Ti3SiN2 in P63/mmc / PBEsol / frequency of the lowest Γ-point optical mode (negative values denote imaginary frequencies): 93.06 cm^-1 / phonon-limited basal-plane resistivity at room temperature: 41.82 micro-ohm cm / phonon contribution to the c-axis resistivity at room temperature: 53.79 micro-ohm cm / electron-phonon coupling constant λ: 0.448 / mean free path of electrons at room temperature: 4.112 nm
B1 Cu1 Hg1 Se4 Zn1 in I-4 / MACE-MPA-0 (machine-learned potential) (remark: without LO-TO splitting) / highest-frequency Γ mode without LO–TO splitting: 492 cm^-1
CsMgAs in C2/m / r2SCAN (remark: without LO-TO splitting) / highest-frequency Γ mode without LO–TO splitting: 294 cm^-1
Br1 F1 O1 Sn2 in Cmme, shear strain of +3.6% between the [010] and [001] directions / r²SCAN+D3(BJ)-ATM / theoretical bandgap energy: 1.94 eV
C1 Ge3 Sn4 in Amm2 / PET-OMAD-S (machine-learned potential) (remark: without LO-TO splitting) / highest-frequency Γ mode without LO–TO splitting: 470 cm^-1
CuZn2GaTe4 in I-42m, -0.8% biaxial strain in the (100) plane / Hartree-Fock / total energy per atom referenced to zero strain: 0.870 meV per atom / mean in-plane stress σ∥ (positive = tensile): -0.536 GPa
Hf1 Mo1 N2 in P-6 / HSE06 / theoretical bandgap energy: 0.00 eV
Ga2Al2P3As in R3m / PBEsol (remark: without LO-TO splitting) / highest-frequency Γ mode without LO–TO splitting: 451 cm^-1
Ti2CS in R3m / WC (remark: doubtful: the average over energy may be far from the value at the Fermi level itself, and can even change the other way) / DOS near EF (about ±0.2 eV): 0.166 states/eV per atom
Al1 Pd1 Ti1 in P63/mmc / r2SCAN / DOS near EF (about ±0.2 eV): 0.708 states/eV per atom
Pb5 S5 Se1 Sn1 in P3m1 / r2SCAN (remark: without LO-TO splitting) / highest-frequency Γ mode without LO–TO splitting: 235 cm^-1
A15 W3Si / HSE06 / DOS near EF (about ±0.4 eV): 0.342 states/eV per atom / largest normal-mode wavenumber at the simulation cell's Brillouin-zone center: 334.6 cm^-1
CsBrF2 in R-3m, +1.5% biaxial strain in the (0001) plane / r²SCAN+D3(BJ) / theoretical direct gap Eg,dir: 3.667 eV
nickel dioxide (NiO2) in P63mc, biaxial ε∥ = -1.5%, (0001) plane / HSE06+D3 / V/N: 9.9 Å3/atom
LuGaSe2 in Pm / PBEsol / V/N: 20.6 Å3/atom
Cd1 Te4 Zn3 in P-4m2, biaxial ε∥ = -0.8%, (001) plane / r2SCAN / V/N: 29.9 Å3/atom